Computed values

* 4H-carborundum (space group P6_3mc, No. 186), Fe atom occupying a Si lattice site (FeSi), 4H, Si h-site, charge state 0, defect density 1e20 cm-3, isotropic average: r²SCAN + T-matrix and Boltzmann transport (remark: this method missed its lab check) LTC at room temperature with the defect modelled solely by its mass difference ΔM 283 W/m-K, κ_lat at room temperature with the defect modeled as a pure force-constant perturbation 358 W/m-K